At the DFT-HSE06 level, AgCdHgAlS$_{4}$ (Ama2) shows a reciprocal of the direction-averaged inverse hole effective mass of 0.460 m_e and an alloy formation enthalpy from the Ama2 parent compounds AgCd$_{2}$AlS$_{4}$ and AgHg$_{2}$AlS$_{4}$ of -3.086 meV atom⁻¹.
According to HISS, the (11-20) surface of CdZn2S2Te (P3m1) (10.2 Å film) has a calculated band gap E$_{g}$ of 2.55 eV.
According to MACE-MPA-0 (machine-learned potential), neutral gallium on the tin site (site 2 of 2) in Pt$_{12}$GaSn$_{3}$ (P4/mmm) (32-atom cell, from the pure elements) has a formation energy of -0.15 eV.
According to DFT (LDA), Mg2GeO4 (Fd-3m) has a reciprocal of the direction-averaged inverse hole effective mass of 0.898 m_e.
At the MS2 level, Zr$_{2}$Ge (I4/mcm) (remark: doubtful: it includes the strain energy of another functional's geometry) shows a formation enthalpy of -0.84 eV atom⁻¹.
According to MACE-MPA-0 (machine-learned potential), Mg$_{2}$Sc$_{3}$Ag (P4/mmm) has a formation enthalpy of -0.11 eV atom⁻¹.
According to SCAN+rVV10, tellurium-site tantalum in a sheet of TeSe$_{2}$ (1 in 16) has a calculated max. energy gap near E$_{F}$ of 0.613 eV and a calculated ε(lowest unoccupied) − ε(highest occupied) of 0.000 eV.
At the AM05 level, the (001) surface of Au6Ag5In (Immm) (18.2 Å film) shows a density of electronic states g(E) within roughly 0.2 eV on either side of the Fermi level of 0.289 states/eV per atom.
According to DFT-PBEsol, Pb$_{4}$MgTe$_{3}$Se$_{2}$ (I4mm) has a calculated band gap E$_{g}$ of 0.59 eV.
According to vdW-DF3-opt2, a (110) film of Pd2AuZn (about 9 Å thick) has a workfunction of 5.29 eV.
At the DFT-r2SCAN level, the (100) face of Li$_{2}$HgHF$_{6}$ (C2/m) (5.6 Å film) shows a surface energy of 0.27 J m⁻².
At the DFT-PBEsol level, Ti3TaRu2 (P4/mmm) shows an elastic modulus C$_{33}$ of 296.1 GPa, an elastic modulus C$_{44}$ of 92.55 GPa, a Poisson's ratio (Hill) of 0.297, an aggregate compressional wave velocity V$_{P}$ of 5.811 km/s, an aggregate shear-wave velocity V$_{S}$ of 3.123 km/s and a Debye temperature from elastic constants of 420.5 K.
At the SG4 level, Pb2CN2BrCl (Cm) shows an electron effective mass m* of 0.65 m_e.
According to DFT-HSE06, CsAgCdTe$_{2}$ (I$\bar{4}$m2) has a V/N of 34.7 A^3/atom.
According to r²SCAN+SOC, the (101) face of Ag$_{2}$In$_{2}$Sn (P4/mbm) (7.6 Å film) has a calculated band gap E$_{g}$ of 0.00 eV.
At the DFT (LDA) level, neutral phosphorus on the manganese site in ZrMnFeP$_{2}$ (I$\bar{4}$m2) (25-atom cell) shows a density of electronic states g(E) within roughly 0.4 eV on either side of the Fermi level of 0.585 states/eV per atom.